Computed values

## NbHf₂B₆ (P6/mmm, hexagonal)
HSE06 results
formation energy: -1.01 eV atom⁻¹

## In₈PdCa₂ (P4/mmm, tetragonal), Ti-on-Ca substitution, x_Ti = 12.5%
OFR2 results
DOS within ~0.4 eV of EF: 0.433 states/eV per atom

## Al₂Se₅ (C2/m, monoclinic), two-dimensional crystal, 2L
r²SCAN+D3(BJ) results
E_vac − E_VBM: 5.58 eV

## AgZn2GaO4 (I-42m), (100) surface, 4.8 Å film
HISS results
calculated Eg (direct): 2.996 eV

## PtSnS₂Te₂ (P3m1, trigonal)
r²SCAN+rVV10 results
DOS within ~0.4 eV of EF: 0.251 states/eV per atom

## CuAgCs₂Br₆ (I4/mmm, tetragonal)
HSE06 results
calculated largest energy gap near the Fermi level: 2.679 eV
calculated highest occupied to lowest unoccupied eigenvalue gap: 0.467 eV

## MnCr₅Ta₆ (Immm, orthorhombic), (001)-oriented surface, 6.5 Å slab
HISS results
magnetic moment per atom: 0.98 μB/atom

## Pb₂RuNaO₆ (P2₁/c, monoclinic), (001)-oriented surface, 12.1 Å slab
HSE06 results
work function Φ: 4.51 eV

## GaIn₃Se₂S₂ (Pm, monoclinic), Br-on-Se substitution (next to 3 In), x_Br = 25%
r²SCAN+D3(BJ) results
a-axis length: 6.732 Å
length of lattice vector b: 3.866 Å
lattice constant c: 8.570 Å
⟨dNN⟩ (dopant site, 3-fold coordination): 2.856 Å
change in average atomic volume: 0.832 %

## α-cristobalite SiO2 (P41212), C substituting for Si, 1 in 16
DD-PBE0 results
calculated largest energy gap near the Fermi level: 10.45 eV
calculated highest occupied to lowest unoccupied eigenvalue gap: 10.45 eV
experiment: undoped SiO2 (amorphous, fused silica): band gap 8.7 eV

## rhombohedral KNbO3 (R3m), Mg substituting for Nb, 14.3% Mg
MS2 results
cell spin magnetic moment: 3 μB
maximum site-projected spin moment: 0.184 μB

## CdTlF₂Cl (P4mm, tetragonal)
rVV10 results
Voigt–Reuss–Hill shear modulus: 11.36 GPa
Young's modulus (Voigt–Reuss–Hill average): 31.24 GPa
single-crystal elastic constant C11: 82.09 GPa
single-crystal elastic constant C12: 37.52 GPa